Computed values

| formula | system | functional | remark | result |
|---|---|---|---|---|
| reaction Ru(EtCp)(dmpd)* → Ru(cyclo[C(CH2CH3)CCHCHCH])(dmpd)* + H* on Ru(10-15) | dmpd: 2,4-dimethylpentadienyl | r2SCAN+rVV10//rev-vdW-DF2 | this method puts whole depositions too far uphill | ΔEr (each adsorbed species calculated separately) -1.73 eV |
| Cu2O(100) with a bridging OH density of 5.6 nm⁻², as a model of the native oxide on Cu | reaction HfCl4 → HfCl3* + Cl* at a full inhibitor layer of acetylacetone (enol) (bound by Hacac + OH* → C5H7O2* + H2O; 2.8 per nm²), lateral cell area: 1.43 nm² | rev-vdW-DF2//r2SCAN+rVV10 | not checked against measurements; in the adsorbed product the ligand only bridges to the surface | energy change of reaction from isolated reactants to adsorbed products -0.50 eV |
| reaction C2H5* → CH3* + CH2* on Si-terminated PtSi(011) (axes b < a < c) | - | RPBE//rev-vdW-DF2 | not checked against measurements | ΔEr (each adsorbed species calculated separately) 0.39 eV |
| the reaction AlHI* → AlH* + I* on Al/Co-terminated CoAl(110) | - | rev-vdW-DF2 | this method puts whole depositions too far uphill | ΔEr (each adsorbed species calculated separately) -0.07 eV |
| the reaction CHOH* → HCO* + H* on Al/Sc-terminated Al3Sc(111) | - | RPBE//rev-vdW-DF2 | not checked against measurements | ΔEr (each adsorbed species calculated separately) -0.47 eV |
| bare Ir(111) surface | reaction SiMe3(NMe2) → SiMe3* + NMe2* (SiMe3(NMe2) = (dimethylamino)trimethylsilane), lateral cell area: 1.02 nm² | optB88-vdW//r2SCAN+rVV10 | not checked against measurements; a structure isn't fully relaxed | reaction energy from the separated reactants to the adsorbed products, with the surface annealed -1.44 eV |
| non-crystalline SiOₓ of composition x = 1.5 (Si44O66 cell) | reaction Si-O + H2O → Si-OH + H-O of one molecule with one Si-O bond, one Si–O–Si linkage of 141° picked for low TS energy, reacting bond 1.64 Å, with 3 O and 1 Si on the attacked Si and 2 Si on the leaving O | r2SCAN on r2SCAN+rVV10 geometries | the same calculation in r2SCAN+rVV10 missed its lab check on reaction energies; the glass is a bond-switching model | ΔrE relative to the infinitely separated molecule and glass, negative if exoergic 0.05 eV |
| the reaction SiCH3* + H* → CH4* + Si* on Si-terminated MnP-type RhSi(011) (axes b < a < c) | - | RPBE//rev-vdW-DF2 | not checked against measurements | ΔEr (each adsorbed species calculated separately) 0.03 eV |
| bond scission of adsorbed CH2OH that gives HCHO* and H* on nickel (111) | - | r2SCAN+rVV10//rev-vdW-DF2 | not checked against measurements | ΔEr (each adsorbed species calculated separately) -0.45 eV |
| amorphous SiO2 film surface with an areal OH density of 4.1/nm² | reaction O-[C4H12NSi]* + MoO2Br2 → O-MoOBr2(O[C4H12NSi])* at a full inhibitor layer of bis(dimethylamino)dimethylsilane (bound by SiMe2(NMe2)2 + H* → SiC4H12N* + C2H7N; 2.1 per nm²), less one molecule per cell,, lateral cell area: 1.45 nm² | rev-vdW-DF2//r2SCAN+rVV10 | not checked against measurements; one patch of a glass that a learned potential made; the reference layer relaxed to a lower form; the slab has a lower form | energy change of reaction from isolated reactants to adsorbed products -0.37 eV |
| bond scission of adsorbed CHCHCHCHCHCHCHCH that gives CHCHCHCHCHCHCCH* and H* on copper (111) | - | r2SCAN+rVV10//rev-vdW-DF2 | not checked against measurements | ΔEr (each adsorbed species calculated separately) 0.48 eV |
| bare Co(0001) surface | reaction EtOH → C2H5O* + H* (by C-H scission; EtOH = ethanol), lateral cell area: 0.84 nm² | r2SCAN+rVV10 | not checked against measurements | energy change of reaction from isolated reactants to adsorbed products -0.70 eV |